Crystal	Symmetry	Case	Theory	Density of states within about 0.4 eV of the Fermi level [states/eV per atom]
ordered Na0.5Li0.5Pd3	No. 12	point defect Pt_Pd (next to 3 Li, 1 Na and 8 Pd), doped with 16.7% platinum and biaxially strained by +2% in the (001) plane (tetragonal {101})	WC	0.973
tantalum tungsten silicide TaW3Si8	No. 69	point defect As_Si (next to 5 Si, 1 Ta and 4 W), site fraction 1/16	r²SCAN	0.185
Nb2Sn2S5ClSe2	P3m1	middle pair	r²SCAN+rVV10	0.244
BaAl4	I4/mmm	neutral Al vacancy (5-fold site), under +1.5% of biaxial strain in the (001) plane, 25-atom cell	revPBE+D3(BJ)	0.340